Calculations on the (110) surface of TiHfNbC3 (space group I4mm) (6.7 Å film) with r²SCAN yield a surface energy of 1.65 J/m².